Compound	Symmetry	Method	Crystal density [g/cm³]	Energy above the convex hull of competing phases [meV atom⁻¹]	Atomization energy per atom [eV atom⁻¹]
Tl2BrCl	R-3m, no. 166	DFT (r2SCAN)	6.17	7	2.77